At the HSE06 level, Bi on La's site in hexagonal La2O3 [P-3m1] (charge +1, spin 1/2, about C3v symmetry, nucleus: La with 7 O at 2.37 to 2.77 Å, 4.67 Å from the atom with the most spin, mean of 3 alike) (remark: this charge is never the stable one; the isotropic part lacks core polarization) shows a principal ¹³⁹La hyperfine coupling of smallest magnitude of 10.5 MHz, a ¹³⁹La A-tensor principal component (intermediate in magnitude) of 10.5 MHz and a principal ¹³⁹La hyperfine coupling of largest magnitude of 11.9 MHz.